DFT results

SrAsBr (Pnma, #62) / DFT (PBE) / density: 4.74 g/cm³ / energy above competing phases: 48 meV/atom / cohesive energy: 3.40 eV/atom